Calculated properties

| compound | symmetry | case | method | E_vac − EF [eV] |
|---|---|---|---|---|
| PdAg4Sn | C2/m | (110) surface, 7.6 Å film | r2SCAN+SOC | 4.36 |
| La2Rh2Au(1 1 0) slab | Cmmm | 3.8 Å film | HISS | 2.65 |